Calculated properties

When Ni7GeO12 (R3, #146) is calculated with r2SCAN+U, the computed bandgap is 0.85 eV.

We ran HSEsol on Rh2SiAsPTe (P2_1, #4) and found that its computed bandgap is 0.99 eV.

We ran r2SCAN meta-GGA on LiSr2InB4O10 (P21/c) and found that its computed bandgap is 4.72 eV.

When KBa2CaHf3TaO12 (P1, #1) is calculated with r2SCAN meta-GGA, the computed bandgap is 3.50 eV.